As2Cr2Sr [I4/mmm, No. 139], neutral chromium self-interstitial, 25-atom cell, chemical potentials of the pure elements by r2SCAN (remark: not the ground state; doubtful) → energy of formation 2.38 eV
Cs2GeSe4 [P-1, No. 2], neutral interstitial xenon, 28-atom cell, chemical potentials of the pure elements by HSE06 (remark: doubtful: it includes the strain energy of another functional's geometry) → energy of formation 1.37 eV
BaZn2GeSi [I4mm], neutral Si-on-Zn antisite, 25-atom cell, from the pure elements by TM (remark: doubtful: it includes the strain energy of another functional's geometry) → energy of formation 0.80 eV
Sr3Al2SnO9 [P-3m1], neutral H interstitial, 45-atom cell, from the pure elements by r2SCAN → energy of formation -1.66 eV